Simulation summary

Task: estimate the r2SCAN+rVV10 result for a neutral single vacancy (v(P)) (site 1 of 4) in elemental phosphorus (P) [Amm2, orthorhombic] (calculated in a cell of 24 atoms) (remark: doubtful: the moment doesn't fit the electron count, so bands are partly filled on this k-mesh).
Answer: total magnetic moment per cell 0.552 μB and maximum site-projected spin moment 0.051 μB